Simulation summary

compound & symmetry & method & result \\
\hline
I$_{3}$InV & No. 161 & r2SCAN+U+rVV10 & max. AM spin splitting 0.10 eV; stabilization energy of the best altermagnetic state over the best non-altermagnetic state 3.2 meV per magnetic atom \\
FeClF2 & I41/amd & r2SCAN+U & max. AM spin splitting 0.19 eV; avg. altermagnetic splitting ΔE$_{avg}$ 0.023 eV; stabilization energy of the best altermagnetic state over the best non-altermagnetic state 17.0 meV per magnetic atom \\
CoGeSe3 & P42/mcm & r2SCAN meta-GGA & max. AM spin splitting 0.31 eV; avg. altermagnetic splitting ΔE$_{avg}$ 0.066 eV; stabilization energy of the best altermagnetic state over the best non-altermagnetic state 0.6 meV per magnetic atom \\
Ba3Fe2TeO9 & P63mc & r2SCAN+U & max. AM spin splitting 0.06 eV; stabilization energy of the best altermagnetic state over the best non-altermagnetic state 0.1 meV per magnetic atom \\
Mn$_{2}$NaSbTe & No. 109 & r2SCAN meta-GGA & max. AM spin splitting 0.58 eV; avg. altermagnetic splitting ΔE$_{avg}$ 0.225 eV; stabilization energy of the best altermagnetic state over the best non-altermagnetic state 0.9 meV per magnetic atom \\
CsF$_{6}$FeZn & No. 74 & r2SCAN+U & max. AM spin splitting 0.36 eV; avg. altermagnetic splitting ΔE$_{avg}$ 0.050 eV; stabilization energy of the best altermagnetic state over the best non-altermagnetic state 0.5 meV per magnetic atom \\
KAgF3 & Pnma & r2SCAN meta-GGA & max. AM spin splitting 0.03 eV; avg. altermagnetic splitting ΔE$_{avg}$ 0.003 eV; stabilization energy of the best altermagnetic state over the best non-altermagnetic state 0.5 meV per magnetic atom \\
Tl2Cu3Pd2PtO8 & C2/c & r2SCAN+rVV10 & max. AM spin splitting 0.48 eV; avg. altermagnetic splitting ΔE$_{avg}$ 0.101 eV; stabilization energy of the best altermagnetic state over the best non-altermagnetic state 1.1 meV per magnetic atom \\
Br$_{2}$Cr$_{2}$O & No. 70 & r2SCAN+rVV10 & max. AM spin splitting 0.25 eV; avg. altermagnetic splitting ΔE$_{avg}$ 0.034 eV; stabilization energy of the best altermagnetic state over the best non-altermagnetic state 62.3 meV per magnetic atom \\
CuFeMnTe$_{3}$ & No. 9 & r2SCAN meta-GGA & max. AM spin splitting 0.31 eV; avg. altermagnetic splitting ΔE$_{avg}$ 0.053 eV; stabilization energy of the best altermagnetic state over the best non-altermagnetic state 3.6 meV per magnetic atom \\
AgAs$_{2}$Li$_{3}$Mn & No. 24 & r2SCAN meta-GGA & max. AM spin splitting 0.27 eV; avg. altermagnetic splitting ΔE$_{avg}$ 0.050 eV; stabilization energy of the best altermagnetic state over the best non-altermagnetic state 16.8 meV per magnetic atom \\
CoGeO2(OH)2 & Fdd2 & r2SCAN+U & max. AM spin splitting 0.34 eV; avg. altermagnetic splitting ΔE$_{avg}$ 0.063 eV; stabilization energy of the best altermagnetic state over the best non-altermagnetic state 0.0 meV per magnetic atom \\
LiNbO3-type manganese metatitanate & - & r2SCAN+U+rVV10 & max. AM spin splitting 0.08 eV; stabilization energy of the best altermagnetic state over the best non-altermagnetic state 0.5 meV per magnetic atom \\
monoclinic dipotassium hexachlororhenate & - & r2SCAN meta-GGA & max. AM spin splitting 0.02 eV; avg. altermagnetic splitting ΔE$_{avg}$ 0.003 eV; stabilization energy of the best altermagnetic state over the best non-altermagnetic state 0.5 meV per magnetic atom \\
NiPdF4 & I41md & r2SCAN+U & max. AM spin splitting 0.31 eV; avg. altermagnetic splitting ΔE$_{avg}$ 0.044 eV; stabilization energy of the best altermagnetic state over the best non-altermagnetic state 11.3 meV per magnetic atom \\
Co$_{2}$Se$_{4}$Sn & No. 31 & r2SCAN meta-GGA & max. AM spin splitting 0.21 eV; avg. altermagnetic splitting ΔE$_{avg}$ 0.031 eV; stabilization energy of the best altermagnetic state over the best non-altermagnetic state 8.3 meV per magnetic atom \\